LAK on r²SCAN geometries run on amorphous InGaZnO4, O atom (bonded to 2 Ga and 1 Zn; 3.20 Å from the defect) at interstitial H (charge -1; as a hydroxyl; nearest metals Ga at 2.2 Å, Zn at 2.4 Å, Ga at 2.4 Å, In at 2.9 Å and Ga at 3.0 Å) (remark: such values missed their lab check; a learned potential made the glass; metals trap two of the electrons, and in HSE06 such forms are almost never as stable as charge +1; includes a lasting rearrangement of the glass; the sign means little, as η is near 1) finished: ¹⁷O QCC (C_Q) = -3.93 MHz